PBE0@PBE run on Zn₂CdMgO₄ [No. 6], [100], [010] shear strain component = +1.5% finished: theoretical band gap = 3.05 eV